formula & space group & case & theory & result \\
\hline
HfSi3C2Ge2 & P3m1 & at 12 GPa & PBE & a-axis lattice constant 3.036 angstrom; c 13.90 angstrom; D_calc 6.465 g/cm^3; average nearest-neighbor distance 2.097 angstrom; minimum first-shell distance around Ge 2.361 angstrom; longest Ge–X distance (X = first-shell neighbor) 2.614 angstrom \\
TaSiC2 & P3m1 & - & SevenNet-l3i5 (machine-learned potential) & incompressibility 200 GPa \\